Calculated properties

hexagonal Ti3Se4(10-10) on top of pyrite-type CuS2(110) by r2SCAN+rVV10 => W_sep 1.88 J m⁻², shortest distance across the interface 2.28 angstrom, contact potential difference V_CPD -1.81 eV
P21/c Ba2Bi2O5(100) on P-3m1 HfS2(0001) by r2SCAN+rVV10 => W_sep 0.53 J m⁻², shortest distance across the interface 2.00 angstrom, interfacial dipole shift -2.10 eV
tetragonal Ba2OTe(001) on top of tetragonal Ga2AsP(001) [zincblende (100)] by r2SCAN+rVV10 => W_sep 0.53 J m⁻², shortest distance across the interface 2.66 angstrom, interfacial dipole shift -1.39 eV
hexagonal WSe2(0001) on top of tetragonal BaAu2O4(110) by r2SCAN+rVV10 => W_sep 0.48 J m⁻², shortest distance across the interface 2.60 angstrom, interfacial dipole shift -1.25 eV